## tetragonal Al3Ti (I4/mmm), hafnium substituting for titanium (site 1 of 2), 12.5% Hf
vdW-DF2 results
D(E) averaged from about 0.4 eV below to about 0.4 eV above E_F: 0.398 states/eV per atom

## rhombohedral Rh2Cr2C (R-3m), (10-11) facet, 4.7 Å film
PBEsol results
E_vac − E_F: 4.80 eV

## hexagonal Cu2ScMg (P63/mmc), (10-10) facet, 3.8 Å film
r2SCAN results
⟨d_NN⟩: 2.476 Å
vertical distance between the film's topmost and bottommost nuclei: 2.474 Å
shortest interatomic distance: 2.380 Å

## orthorhombic Ga6PdNi3Ca (Amm2)
PBEsol results
bulk elastic modulus: 118 GPa

## trigonal ordered Ta0.5Nb0.5W2 (P-3m1), zirconium substituting for tantalum, 1 in 6
r2SCAN+SOC results
remark: doubtful: it includes the strain energy of another functional's geometry
energy of substitution: 0.85 eV

## orthorhombic SiO2 (Pmma), fluorine substituting for oxygen (site 2 of 4), 1 in 24
HSE06 results
M_tot per cell: 1 Bohr magnetons

## tetragonal YLa4Se5 (I4/mmm), tellurium substituting for selenium (next to 6 La), 1 in 25
PBEsol results
energy of substitution: 1.12 eV

## trigonal Ni2IrSb6 (P-31m), (10-11) facet, 11.3 Å film
PBEsol results
calculated band gap: 0.00 eV